First-principles data

r²SCAN with HSE06 band edges predicts that a manganese atom occupying a titanium lattice site in TiSi$_2$O$_6$ [C2/c] (in the growth limit that most favours this defect) (remark: further charges may be stable) has a defect formation energy at mid-gap of 0.77 eV.
r²SCAN with spin–orbit coupling gives Ba2Ca2As2O [I4/mmm] (remark: The undoped crystal's own electrons and holes change the coefficient by 10 μV/K or more up to 10¹⁸ per cm³ at 900 K, and the second set's often at heavier doping and lower temperature too. Those values hang on the gap, and on giving electrons and holes the same relaxation time. r2SCAN usually makes a gap too narrow. HSE06 gives these bands a gap of 0.97 eV) an undoped a-axis Seebeck coefficient at room temperature of -119 uV/K and an intrinsic Seebeck coefficient along the c axis at room temperature of -242 uV/K.
DFT-HSE06 gives Na$_6$CdF$_{12}$ [R$\bar{3}$] a calculated band gap of 0.17 eV.
r²SCAN shifted to the HSE06 gap predicts that LaPuN$_2$I [P2$_1$/m] has an α at 589 nm (direct transitions only) of 15 per μm.
r²SCAN+U predicts that Rb$_2$Cu$_3$CrF$_{12}$ [C2/m] has a calculated band gap of the insulating spin channel of 1.37 eV.
r²SCAN+rVV10 gives Fd-3m Si(111) on Fm-3m Mg2Ge(111) a work of separation W$_{sep}$ of 1.32 J/m² and an interfacial dipole shift of 1.73 eV.
DFT-r2SCAN predicts that the Ti 2p XPS peak of L12 TiCo$_3$ [Pm$\bar{3}$m] (reference: titanium, in space group 194) has a core-level shift of 0.29 eV and a screening contribution to ΔE$_B$ of 0.40 eV.
r²SCAN with HSE06 band edges gives a carbon atom occupying an oxygen lattice site in quartz-type boron arsenate (6c site (0.13, 0.72, 0.29), most favorable growth conditions for this defect) an E$_{form}$ at the VBM (q = +3) of -0.53 eV.
DFT-r2SCAN gives BaLa$_2$Ru [Pmmn] a net magnetic moment μ of 0.00 μ_B/atom.
r²SCAN with spin–orbit coupling gives TiVPd [P4/nmm] a magnetocrystalline anisotropy constant of 0.022 MJ/m³ and a magneto-crystalline anisotropy energy E$_{MCA}$ of 0.0060 meV per magnetic atom.
DFT-r2SCAN gives Ca$_4$IrZn [C2/c] a principal component of the electric field gradient at the iridium site of -31.1 ×10²¹ V/m², an Ir quadrupolar asymmetry parameter η$_Q$ of 0.03, a modulus of the iridium nuclear quadrupole coupling e²Qq/h of 613 MHz and a highest Ir NQR frequency of 307 MHz.
DFT-r2SCAN gives TaRuRhIr [Pmmm] a principal component of the electric field gradient at the tantalum site of 2.80 ×10²¹ V/m², a Ta quadrupolar asymmetry parameter η$_Q$ of 1, a principal component of the electric field gradient at the ruthenium site of -1.01 ×10²¹ V/m² and a Ru quadrupolar asymmetry parameter η$_Q$ of 0.95.
r²SCAN with spin–orbit coupling predicts that MgPtIrO6 [P-31c] has an Ir orbital moment for magnetization along [120] of 0.061 Bohr magnetons, an O orbital moment for magnetization along [120] of 0.018 Bohr magnetons, an orbital contribution to the Pt magnetic moment with spins oriented along [1 0 0.82] of 0.009 Bohr magnetons, an orbital contribution to the Ir magnetic moment with spins oriented along [1 0 0.82] of 0.033 Bohr magnetons and an orbital contribution to the O magnetic moment with spins oriented along [1 0 0.82] of 0.017 Bohr magnetons.
r²SCAN+U+rVV10 predicts that Mn(CO$_3$)(O$_2$) [P1] has a C$_{11}$ of 76.5 GPa, a C$_{12}$ of 34.1 GPa, a C$_{13}$ of 15.5 GPa, a C$_{22}$ of 123 GPa, a C$_{23}$ of 12.9 GPa and a C$_{33}$ of 22.1 GPa.
DFT-HSE06 predicts that interstitial F in alpha-YSF [P4/nmm] has a trap level E$_t$ − E$_v$ (+1/-1) of 1.86 eV and a trap depth E$_c$ − E$_t$ (+1/-1) of 0.42 eV.
DFT-r2SCAN predicts that Mg$_5$PtAu$_4$ [P4/mmm] has a principal component of the electric field gradient at the platinum site of 2.78 ×10²¹ V/m² and a Pt quadrupolar asymmetry parameter η$_Q$ of 0.00.
DFT-r2SCAN predicts that Y$_5$Sc$_4$Pt$_4$ [I4/m] has a number of interstitial electrons per formula unit of 0.15.
r²SCAN with HSE06 band edges gives a promethium atom occupying a strontium lattice site in Sr$_4$Bi$_2$O$_9$ [P2$_1$/c] (position 4e, fractional coordinates 0.16, 0.0, 0.67, with the crystal's decomposition phases as atomic reservoirs) (remark: further charges may be stable) a defect formation energy at mid-gap of -0.73 eV.
DFT-r2SCAN predicts that SrIrZnSn [R3m] has a principal component of the electric field gradient at the iridium site of 26.5 ×10²¹ V/m² and an Ir quadrupolar asymmetry parameter η$_Q$ of 0.00.
DFT-r2SCAN predicts that Ba$_2$DyNpO$_6$ [C2/m] (remark: 4f levels left out) has a calculated band gap in the presence of spin-orbit coupling of 0.90 eV.
DFT-HSE06 predicts that PdBaSbO₆ [P312] has a calculated band gap of 0.54 eV.
HSE06 with spin–orbit coupling predicts that hole transport in Bi(SO$_4$)F [C2/m] has a thermopower S with 1e+18 carriers/cm³ at 600 K of 716 uV/K, a thermopower S with 1e+19 carriers/cm³ at 600 K of 518 uV/K, a thermopower S with 1e+20 carriers/cm³ at 600 K of 320 uV/K and a thermopower S with 1e+21 carriers/cm³ at 600 K of 126 uV/K.
DFT-r2SCAN gives Na$_2$TlHgF$_8$ [P$\bar{1}$] a principal component of the electric field gradient at the mercury site of -12.3 ×10²¹ V/m², a Hg quadrupolar asymmetry parameter η$_Q$ of 0.71, a modulus of the mercury nuclear quadrupole coupling e²Qq/h of 115 MHz and a highest Hg NQR frequency of 62.3 MHz.
DFT-r2SCAN gives VCrRhIr [Pmmm] a principal component of the electric field gradient at the iridium site of 10.4 ×10²¹ V/m² and an Ir quadrupolar asymmetry parameter η$_Q$ of 0.15.